DFT results

Calculations on WO3 in Pm-3m (-0.75% biaxial strain in the (001) plane) with DFT (PBEsol) yield a lowest optical phonon at the zone centre (negative if imaginary) of -298.9 cm⁻¹. With PET-OMat-S (machine-learned potential), we obtain for ordered InSb0.5As0.5 in I212121, orthorhombic a formation energy of -0.16 eV/atom.